Simulation summary

| Formula | Space group | Case | Theory | Remark | l = 1 component of the spin population in the atom's PAW sphere [electrons] |
|---|---|---|---|---|---|
| rutile germania | P4$_{2}$/mnm | mercury incorporated on the germanium sublattice (Hg$_{\mathrm{Ge}}$), charge +1, spin 1/2, about D2h symmetry, nucleus: O with 2 Ge at 1.87 to 1.94 Å and 1 Hg at 2.00 Å, 2.0 Å from the atom with the most spin, mean of 4 alike | HSE06 | - | 0.041 |
| β-Ga2O3 | C2/m | Si on Ga's site next to Ti on Ga's site, charge +1, spin 1/2, on the Ga site with 4 O at a mean 1.84 Å and the Ga site with 6 O at a mean 2.00 Å, about Cs symmetry, nucleus: O with 2 Ga at 1.85 Å and 1 Ti at 1.96 Å, 1.96 Å from the atom with the most spin | HSE06 | - | -0.009 |
| α-Al2O3 | R-3c | Y on Al's site next to Zr on Al's site, charge -1, spin 1, about C1 symmetry, nucleus: O with 3 Al at 1.82 to 2.06 Å and 1 Y at 2.23 Å, 3.34 Å from the atom with the most spin | HSE06 | - | 0.010 |
| wurtzite AlN | P63mc | B on Al's site next to Be on Al's site, charge 0, spin 1/2, about C1 symmetry, nucleus: N with 1 B at 1.60 Å and 2 Al at 1.95 to 1.96 Å, with the most spin | HSE06 | - | 0.510 |
| anatase titania | I4$_{1}$/amd | nickel incorporated on the titanium sublattice (Ni$_{\mathrm{Ti}}$), charge -1, spin 1/2, about D2d symmetry, nucleus: O with 2 Ti at 1.86 to 1.93 Å and 1 Ni at 1.98 Å, 1.98 Å from the atom with the most spin, mean of 4 alike | HSE06 | - | 0.021 |
| m-zirconium dioxide | - | mercury incorporated on the zirconium sublattice (Hg$_{\mathrm{Zr}}$), charge -1, spin 1/2, about C1 symmetry, nucleus: O with 3 Zr at 2.05 to 2.16 Å, 2.68 Å from the atom with the most spin | HSE06 | this charge is never the stable one | 0.022 |
| ordered Hf$_{0.5}$Zr$_{0.5}$O$_{2}$ | Pc | complex of a native oxygen interstitial and silicon incorporated on the hafnium sublattice (O$_{\mathrm{i}}$–Si$_{\mathrm{Hf}}$), polar orthorhombic phase, Hf and Zr in alternate (001) planes, charge -1, spin 1/2, about C1 symmetry, nucleus: O with 2 Zr at 2.03 to 2.18 Å and 1 Hf at 2.12 Å, 4.57 Å from the atom with the most spin | HSE06 | this charge is never the stable one | 0.015 |
| zircon-type hafnium orthosilicate | - | complex of fluorine incorporated on the oxygen sublattice and boron incorporated on the silicon sublattice (F$_{\mathrm{O}}$–B$_{\mathrm{Si}}$), charge +1, spin 1/2, about Cs symmetry, nucleus: O with 1 B at 1.35 Å and 2 Hf at 2.19 to 2.31 Å, 2.41 Å from the atom with the most spin, mean of 2 alike | HSE06 | - | 0.063 |